| crystal | symmetry | method | result |
|---|---|---|---|
| trigonal CaLaPt₂Zn₂ | P3̄m1 | r²SCAN | states at the Fermi level 0.62 per eV per atom |
| Li2CuCo2O6 | C2/m | r2SCAN+U | electron effective mass 12.00 m_e |